PET-OMAD-S (machine-learned potential) run on IrScTi (P-62m, No. 189) finished: softest optical mode frequency at q = 0 (negative if unstable) = 71.67 cm^-1